DFT results

Formula & Space group & System & Method & Longest center-to-vertex distance in the Cl coordination polyhedron [Å] & Average transverse strain [%] \\
\hline
FeOCl (iron oxychloride) & P2/c & -1.5% uniaxial strain along [100] & rVV10 & 2.365 & 0.538 \\